formula	symmetry	theory	result
Y3Sc2Ga2N7	I4/mmm	r2SCAN+D3(BJ)	calculated band gap 0.6 eV
monoclinic GeBrI	C2/m	rVV10	lowest optical phonon at the zone centre (negative if imaginary) 41.83 cm⁻¹